Calculated properties

When CuAuCs2TeSe in C2/m (superlattice with 2/2 periodicity) is calculated with SOGGA, the orientationally averaged effective hole mass (harmonic average) is 0.485 m0.
When Ca2Ba2SeSTe2 in P-1 (superlattice with 2/2 periodicity) is calculated with r2SCAN, the orientationally averaged effective hole mass (harmonic average) is 0.476 m0.
We ran rSCAN on NaLiPbGeBr3Cl3 in R3 (1 + 1 superlattice) and found that its orientationally averaged effective hole mass (harmonic average) is 1.763 m0.
We ran r2SCAN on BaSrTi2O6 in Pmm2 (1 + 1 superlattice) (remark: doubtful) and found that its orientationally averaged effective hole mass (harmonic average) is 1.203 m0.
When SrCaAg2As2 in P-3m1 is calculated with TASK, the orientationally averaged effective hole mass (harmonic average) is 0.094 m0.
When CsRbCu2SSe in Cm (2 + 2 superlattice) is calculated with PBEsol (remark: doubtful), the orientationally averaged effective hole mass (harmonic average) is 0.510 m0.
We ran r2SCAN on SrNa2SeS in P-3m1 (superlattice with 2/2 periodicity) and found that its orientationally averaged effective hole mass (harmonic average) is 0.817 m0.
We ran mBJ on InGaP2 in Cmmm (3 + 3 superlattice) and found that its orientationally averaged effective hole mass (harmonic average) is 0.398 m0.
We ran r2SCAN on Ge2HfZrO6 in Pc (2 + 2 superlattice) (remark: doubtful) and found that its orientationally averaged effective hole mass (harmonic average) is 1.731 m0.
We ran HSE06 on VGd2AsO8 in I-4m2 (superlattice with 1/1 periodicity) and found that its orientationally averaged effective hole mass (harmonic average) is 3.910 m0 and its max. atomic spin moment ms is 6.944 μ_B.
When BaSr2TeSe2 in Cc is calculated with PBEsol, the orientationally averaged effective hole mass (harmonic average) is 0.401 m0.
We ran PBEsol on AuAgRb2C4 in Pmmm (superlattice with 1/1 periodicity) (remark: doubtful) and found that its orientationally averaged effective hole mass (harmonic average) is 0.679 m0.
When MgAsP in I212121 (superlattice with 1/1 periodicity) is calculated with HSEsol, the orientationally averaged effective hole mass (harmonic average) is 0.325 m0.
We ran rSCAN on MgCaSrH6 in P3m1 (superlattice with 1/1 periodicity) and found that its orientationally averaged effective hole mass (harmonic average) is 0.489 m0.
We ran vdW-DF2 on CuYMgP2 in P3m1 and found that its orientationally averaged effective hole mass (harmonic average) is 0.284 m0.
When LiLa2AuO2TeS in Pm (2 + 2 superlattice) is calculated with PBEsol, the orientationally averaged effective hole mass (harmonic average) is 0.458 m0.
We ran PBEsol on Cu2AlGaTe4 in I-4 (1 + 1 superlattice) and found that its orientationally averaged effective hole mass (harmonic average) is 0.175 m0.
We ran r2SCAN on BiBa2SbO6 in Cm (superlattice with 2/2 periodicity) and found that its orientationally averaged effective hole mass (harmonic average) is 1.010 m0.
When Sr2SbBr in R-3m is calculated with r2SCAN, the orientationally averaged effective hole mass (harmonic average) is 0.546 m0.
When ScYN2 in P4/nmm (superlattice with 2/2 periodicity) is calculated with r2SCAN, the orientationally averaged effective hole mass (harmonic average) is 0.371 m0, the Hill shear modulus is 139.9 GPa, the aggregate Young's modulus Y (VRH) is 334.1 GPa, the ν_VRH is 0.194, the longitudinal acoustic velocity (polycrystalline average) is 8.501 km s⁻¹ and the transverse wave speed cT in a polycrystalline solid is 5.237 km s⁻¹.
When Ba2OTe in P4/nmm is calculated with SCAN, the orientationally averaged effective hole mass (harmonic average) is 0.748 m0.
We ran PBEsol on lanthanum lutetium oxide in P2/c (superlattice with 2/2 periodicity) (remark: doubtful) and found that its orientationally averaged effective hole mass (harmonic average) is 2.078 m0.
We ran PBEsol on K6OSe2 in P-3m1 and found that its orientationally averaged effective hole mass (harmonic average) is 1.224 m0 and its median photon energy of the optical transitions is 5.346 eV.
We ran r2SCAN on WMoBa2O8 in P2/c (superlattice with 2/2 periodicity) (remark: doubtful) and found that its orientationally averaged effective hole mass (harmonic average) is 3.165 m0.